Calculated properties

Compound; Symmetry; System; Theory; Density of states N(E) averaged over approximately EF ± 0.2 eV [states/eV per atom]
hexagonal intermetallic SrPdCd4; P-6m2, hexagonal; -; r²SCAN+SOC; 0.501
trigonal intermetallic Nb4Ta3Mo2; P-3m1, trigonal; lattice fixed to that of Nb4W3Mo2; LDA; 1.008